Calculations on NbTiBaTlO6 (space group R3m, No. 160) with r²SCAN yield a density of 7.14 g/cm³, an energy above competing phases of 52 meV/atom and a cohesive energy of 6.06 eV/atom.